DFT results

DD-r2SCAN + one-dimensional multiphonon theory with HSE06 coupling gives W(i) in zinc-blende AsGa (overall spin moment 1 μB when the defect charge is +1, 0 μB when it is 0) (remark: other routes probably dominate; such values missed their lab check badly, and real capture can be far faster) a direct multiphonon-emission cross section for conduction-band electron capture at room temperature, q = +1 of 3.4e-16 cm².